DFT results

r2SCAN, contact part run on Nb12Mn3Fe (space group Fm-3), element: Fe finished: Fermi contact hyperfine field at Fe = 3.6 T